AgIrLa2 [P21/m, No. 11], (001)-oriented surface, sites: 1 by RPA, on RPBE's structures => adsorption energy of H in the RPA -0.45 eV
Cu3Ga [I4/mmm, No. 139], (112)-oriented surface, sites: 1 by RPA, on RPBE's structures (remark: relaxed again to a volume 8% larger than its try's) => adsorption energy of H in the RPA -0.34 eV, adsorption energy of S in the RPA -1.24 eV, adsorption energy of H less that of S in the RPA 0.90 eV
AlNi2Si2 [P-3m1, No. 164], (0001)-oriented surface, sites: 1 by RPA, on RPBE's structures => adsorption energy of H in the RPA -0.21 eV, adsorption energy of CH3 in the RPA -0.18 eV, adsorption energy of H less that of CH3 in the RPA -0.03 eV
MoRu7 [P-6m2], (0001) surface by RPA, on RPBE's structures => adsorption energy of H in the RPA -0.72 eV, adsorption energy of CO in the RPA -1.62 eV, adsorption energy of H less that of CO in the RPA 0.91 eV
L12 Cu3Pt, (111)-oriented surface, sites: 1 by RPA, on RPBE's structures => adsorption energy of H in the RPA -0.41 eV
Rh2NbAl [P4/mmm], (102) surface, sites: 1 by RPA, on RPBE's structures => adsorption energy of H in the RPA -0.97 eV
PtRu3 [R-3m, No. 166], (0001)-oriented surface, sites: 2 by RPA, on RPBE's structures => adsorption energy of H in the RPA -0.14 eV
CrB-type ScSi [Cmcm, No. 63], (010)-oriented surface, sites: 1 by RPA, on RPBE's structures => adsorption energy of H in the RPA -0.30 eV
BeNi [Cmcm, No. 63], (010)-oriented surface, sites: 2 by RPA, on RPBE's structures => adsorption energy of H in the RPA -0.56 eV, adsorption energy of CO in the RPA -0.82 eV, adsorption energy of H less that of CO in the RPA 0.25 eV
B31 GeRh, (011)-oriented surface, sites: 1 by RPA, on RPBE's structures (remark: relaxed again to a b axis 6% longer than its try's) => adsorption energy of H in the RPA -0.25 eV
Ag3Pd [Pmm2, No. 25], (010)-oriented surface, sites: 1 by RPA, on RPBE's structures => adsorption energy of H in the RPA -0.42 eV
CuGaPt6 [Fm-3m, No. 225], (111)-oriented surface by RPA, on RPBE's structures => adsorption energy of H in the RPA -0.47 eV, adsorption energy of CO in the RPA -1.43 eV, adsorption energy of H less that of CO in the RPA 0.96 eV